SiC (space group F-43m), Ni on Si's site at the C core of the Lomer edge dislocation, Burgers vector 1/2⟨110⟩, line along ⟨110⟩, glide plane (001), core structure: 5/7 ring, one defect per 12.3 Å of line
functional: r²SCAN
remark: this method missed its lab check in Si; the crystal between the cell's cores is strongly sheared
binding energy to the dislocation (positive if they attract, charge -1): 1.03 eV
binding energy to the dislocation (positive if they attract, charge +1): 1.63 eV
binding energy to the dislocation (positive if they attract, charge 0): 1.21 eV